First-principles data

We ran GGA-PBEsol on B substituting for Si at the coincidence interface of tetragonal MoSi<sub>2</sub>(110) with N-terminated TiN(111) (0.71 nm² of interface per solute atom, surface cell ratio 4:9, relative rotation 0.1°, residual TiN strain 0.9% / 0.6%) (remark: the same calculation in r2SCAN missed its lab check; an idealized interface, with no sites tried inside the TiN; the fracture surfaces are metastable) and found that its Rice-Wang change in work of separation per solute atom, solute on the TiN fracture surface (negative if embrittling) is -2.03 eV. We ran r2SCAN+rVV10 on the band of the O-H stretch of hydrogen-bonded OH bonded to two Al (the higher in wavenumber of 2 such; 3 modes per cell) at the reacting site after the step O-H* + Si(nPr)Cl3 → O-Si(nPr)Cl2* + HCl on hydroxylated α-Al2O3(0001), with 15.3 bridging OH per nm² (1.4 nm² cell) (remark: such values missed their lab check in r2SCAN+rVV10; the product may have lower forms) and found that its harmonic freq. (intensity-weighted avg.) is 3751 1/cm and its harmonic frequency of the deuterated isotopologue (D replacing H) is 2730 1/cm. When N substituting for O near the a-Al<sub>2</sub>O<sub>3</sub>/a-InGaZnO<sub>4</sub> interface (site with 2 Ga, 1 In and 1 Zn neighbors in amorphous InGaZnO<sub>4</sub>, 6.6 Å away from interface 2) is calculated with HSE (remark: one site in one model; its depth differs with its charge), the net spin magnetic moment in charge state +2 is 1 Bohr magnetons, the shortest bond length of the N atom, to O, charge state +2 is 1.342 Å, the atomic charge of N in the intrinsic atomic orbital basis, charge state +2 is -0.36 e and the maximum Hirshfeld spin moment on a single atom (N), charge state +2 is 0.60 Bohr magnetons. When the reaction Al(C2H5)3* → Al(C2H5)2* + C2H5* on Al-terminated θ-CuAl2(001) precovered with 2.2 Me-amd per nm² (1.83 nm² cell, Me-amd: N,N'-dimethylacetamidinate) is calculated with RPBE//rev-vdW-DF2 (remark: the layer has a lower arrangement that the search missed; the barrier may be too high, as the path starts above the reactants' lowest state; the saddle has no imaginary mode on a rigid slab; the layer rearranges into a higher form than its reference, and a lower one may exist; the clean surface's cell may differ in width), the change in apparent activation energy relative to the clean surface, both measured from the gas phase is 2.09 eV. We ran RPBE on Hf at the hcp Ru Σ7 (21-30)[0001] symmetric tilt GB (solute coverage of one atom per 0.61 nm²) (remark: the same calculation in r2SCAN missed its lab check) and found that its energy change on moving the solute from a substitutional site in bulk Ru to the most stable segregation site is -1.86 eV. We ran r²SCAN on AlN:Be,Sn (25 and 25 cat%, respectively), layered hexagonal structure with the layers fixed flat (zero external stress, random alloy modelled by one Al<sub>24</sub>Be<sub>12</sub>Sn<sub>12</sub>N<sub>48</sub> SQS) (remark: not checked against measurements) and found that its lattice constant a is 3.264 Å and its lattice parameter c is 4.617 Å. We ran LAK on r2SCAN geometries on the metal atom (of those within 4 Å) whose 1s level changes most at interstitial H (charge +1) in amorphous oxide of In and Zn in the atomic ratio 1:1 (remark: such values missed their lab check, which had only other elements; a learned potential made the glass; some sites include a lasting rearrangement of the glass) and found that its average absolute ¹¹⁵In quadrupole coupling constant C_Q over 14 sites occupied by In is 204 MHz, its ¹¹⁵In C_Q magnitude (min. of 14 In sites) is 56 MHz, its largest absolute ¹¹⁵In quadrupole coupling constant C_Q among 14 sites where the atom is In is 318 MHz, its spread (1 s.d.) in the absolute value of the nuclear quadrupole coupling constant C_Q of ¹¹⁵In among 14 sites where the atom is indium is 82 MHz, its ¹¹⁵In C_Q magnitude (mean of the 5 sites with 5 O neighbors) is 242 MHz and its ¹¹⁵In C_Q magnitude (mean of the 8 sites with 6 O neighbors) is 173 MHz. We ran ωB97M-V/SMD//B3LYP-D4 on Si–N bond cleavage by aqueous OH⁻ in the silicon nitride cluster model SiF<sub>3</sub>-N(SiH<sub>3</sub>)<sub>2</sub> (4 additional explicit H₂O, etchant at 1 mol L⁻¹, alternative pathway (associative) rather than the lowest found) (remark: this method missed its lab check; rough, as a constrained structure stands in for a saddle; ωB97M-V's Si-N barriers are far below those from measured etch rates) and found that its free energy of activation ΔG<sub>act</sub> (25 °C, max. rise from reactants or any prior minimum) is 81.9 kJ mol⁻¹. When the gas-phase protolysis WOF4 + H2O2 → WO(OOH)F3 + HF is calculated with ωB97X-D3(BJ), the W–F interatomic distance for the bond that reacts in the first reactant is 1.85 Å, the first-reactant Mayer bond order for the W–F bond that undergoes reaction is 1.02, the Hirshfeld atomic charge on tungsten in reactant 1 is 1.01 e, the length of the hydrogen–oxygen bond that reacts in the second reactant is 0.97 Å and the MBO of the reacting H–O bond in reactant 2 is 0.98. When a Ga atom (bonded to 4 O at 1.81 to 1.89 Å) in amorphous In-Ga-Zn oxide (In:Ga:Zn = 1:4:1) (defect-free, quenched sample 7) is calculated with LAK on r2SCAN geometries (remark: such values missed their lab check; a learned potential made the glass), the ⁷¹Ga quadrupole coupling C_Q (eQV_zz/h) is 12.3 MHz. We ran r²SCAN on interstitial Pd in Ga3AlP4 in P-43m (an ordered alloy) and found that its QTAIM charge of the Pd atom with the defect in the +1 charge state is -0.25 e and its QTAIM charge of the Pd atom with the defect in the 0 charge state is -0.32 e. We ran rev-vdW-DF2//r2SCAN+rVV10 on the reaction Cu* + Cl* + CF3COOH(g) → Cu vacancy + Cu(CF3COO)(g) + HCl(g) at a top Cu atom (originally bonded to 3 Cl) on CuCl (110) surface (simulation cell with a 1.60 nm² cross-section parallel to the surface) (remark: r2SCAN+rVV10 missed its lab check on which materials etch; the whole slab distorted, so it may not be the real surface) and found that its overall reaction energy per atom removed is 3.19 eV. We ran r2SCAN on HSE06 geometries on Si-site Ca (Ca<sub>Si</sub>) in 4H-silicon carbide (4H polytype, charge +1, spin 3/2, on the quasi-cubic site of Si, about Cs symmetry, nucleus: Si with 4 C at 1.86 to 1.89 Å, 1.86 Å from the atom with the most spin, mean of 6 alike) (remark: a state with opposed spins is lower; the ground state is unsure; the isotropic part lacks core polarization) and found that its A<sub>iso</sub>(²⁹Si) is 8.71 MHz and its anisotropic HF interaction constant b for ²⁹Si (defined by A∥ = a + 2b) is 0.20 MHz. When an O atom (bonded to 2 In and 2 Zn; 3.31 Å from the defect) at an O vacancy (charge 0; the missing O was bonded to 1 In and 2 Ga; nearest metals Ga at 1.5 Å, In at 1.9 Å, Ga at 2.2 Å, Ga at 3.4 Å and Ga at 3.5 Å) in amorphous multicomponent oxide with In, Ga and Zn cations in a mole ratio of 3:2:1 is calculated with HSE06 on r2SCAN geometries (remark: such values missed their lab check; a learned potential made the glass), the ¹⁷O QCC (C_Q) is -2.88 MHz. We ran HSE on a Mg–Sn defect pair (Mg<sub>C</sub>–Sn<sub>C</sub>) in cubic diamond (carbon) (most stable configuration of each charge state) and found that its formation energy relative to the unstrained crystal at -1.5% hydrostatic volume strain, charge +1, Fermi energy at the valence band edge is 982 meV, its formation energy relative to the unstrained crystal at +1.5% hydrostatic volume strain, charge +1, Fermi energy at the valence band edge is -959 meV, its strain-induced change in formation energy of the defect in charge state +1 with the Fermi level at the valence band maximum, most favourable orientation, (001) biaxial strain of -2% is 2386 meV, its strain-induced change in formation energy of the defect in charge state +1 with the Fermi level at the valence band maximum, most favourable orientation, (001) biaxial strain of +2% is -2044 meV, its change in defect formation energy at -1% strain under uniaxial stress along [110] for charge state +1, most favorable orientation, Fermi level at the VBM is 450 meV and its change in defect formation energy at +1% strain under uniaxial stress along [110] for charge state +1, most favorable orientation, Fermi level at the VBM is -692 meV. We ran r²SCAN on a Zn atom (neighbours O at 1.90, 1.94 and 2.06 Å; H at 1.60 Å; nearest metal Ga at 2.93 Å; 1.6 Å from the defect) at interstitial H (charge -1; as H on metal; nearest metals Zn at 1.6 Å, Ga at 1.8 Å, In at 2.8 Å, In at 3.1 Å and In at 3.3 Å) in amorphous multicomponent oxide with In, Ga and Zn cations in a mole ratio of 2:1:2 (remark: such values missed their lab check; a learned potential made the glass; usually not the lowest form at this charge; the sign means little, as η is near 1) and found that its QCC C_Q for Zn-67 is -21.3 MHz and its asymmetry parameter η of the electric field gradient tensor is 0.94. When Al(acac)Cl adsorbed on Al/Ru-terminated RuAl(110) (acac: acetylacetonate) is calculated with RPBE//rev-vdW-DF2 (remark: the same calculation in rev-vdW-DF2 missed its lab check), the reaction energy of formation from solid aluminum and the gases CH<sub>4</sub>, H<sub>2</sub>O, HCl and H<sub>2</sub> is 3.28 eV. When an Al–Mn defect pair (Al<sub>Ga</sub>–Mn<sub>Ga</sub>) in wurtzite gallium nitride (charge -1, spin 5/2, about C1 symmetry, nucleus: Ga with 4 N at 1.90 to 1.96 Å, 3.2 Å from the atom with the most spin, mean of 2 alike) is calculated with PBEsol on HSE06 geometries, the C<sub>Q</sub>(⁶⁹Ga) is -11.8 MHz and the net spin within the atom's Voronoi cell is 0.015 electrons. We ran HSE06 + a hydrogenic model with r2SCAN's band mass on S-site Br (Br<sub>S</sub>) in ordered GeSe<sub>0.75</sub>S<sub>0.25</sub> in P-1, No. 2 (atomically ordered alloy) (remark: this method missed its lab check) and found that its (+1/0) level relative to the valence band maximum is 1.45 eV and its (+1/0) level's depth below the conduction band minimum is 0.01 eV. When Mg-site Sn (Sn<sub>Mg</sub>) in magnesium oxide (MgO) in Fm-3m, No. 225 (total spin moment of 1 μB in the +1 charge state and 0 μB in the 0 charge state) is calculated with HISS (remark: one charge is never the lowest (negative U); such values missed their lab check), the emission linewidth at 0 K for electron capture by the +1 charge state is 0.80 eV and the photoluminescence linewidth at 0 K for recombination of a valence-band hole with the defect in charge state 0 is 0.78 eV. We ran TASK on r2SCAN geometries on 4H-SiC (P63mc) with Ti on 6.25% of the Si sites (3.0×10²¹ cm⁻³) (periodic array of neutral dopants, site beside 4 C (quasi-cubic), at the undoped r2SCAN lattice, site symmetry 3m, no spin-orbit coupling) (remark: not checked against measurements; another form is close in energy, and other methods may prefer it) and found that its mean energy of the Ti d level in the conduction band relative to the VBM is 3.86 eV, its conduction-band Ti d-level bottom (VBM set to zero) is 2.99 eV, its maximum energy of the Ti d band within the conduction band (VBM = 0) is 6.23 eV, its electron filling of the titanium d level resonant with the conduction band is 0.0 % and its degree of localisation on Ti of the Ti d level in the conduction band is 64 %. When a F–Y defect pair (F<sub>O</sub>–Y<sub>Hf</sub>) in polar orthorhombic hafnia in Pca2<sub>1</sub>, No. 29 (charge -1, spin 1/2, on the O site with 3 Hf at a mean 2.10 Å, about C1 symmetry, nucleus: Hf with 7 O at 2.06 to 2.22 Å, 3.38 Å from the atom with the most spin) is calculated with r2SCAN on HSE06 geometries (remark: hardly checked against measurements for such a metal; this charge is never the stable one; the electron may be partly the host's own; the orbital term is left out, and may be large; the isotropic part lacks core polarization), the A<sub>iso</sub>(¹⁷⁷Hf) is 27.0 MHz and the ¹⁷⁷Hf anisotropic hyperfine parameter b (A∥ = a + 2b) is -0.90 MHz. We ran rev-vdW-DF2 on the AbA/CaC/BcB/CaC/AbA stacking of 5-layer MoSe<sub>2</sub> (stacking sequence read from the bottom up, capital letters denote anions) (remark: not checked against measurements; sensitive to the choice of valence shells) and found that its binding energy per interface between layers is 22.60 meV Å⁻². We ran r2SCAN+rVV10 on lanthanum and hydrogen co-doped monoclinic HfO<sub>2</sub> (P21/c) with cation-site and anion-site dopant fractions of 3.12% and 1.56% respectively (zero external stress, random alloy modelled by one Hf<sub>31</sub>LaO<sub>63</sub>H SQS) and found that its average Bader charge per La atom is 2.12 e, its average Bader charge per Hf atom is 2.72 e, its average Bader charge per O atom is -1.36 e and its average Bader charge per H atom is -0.63 e.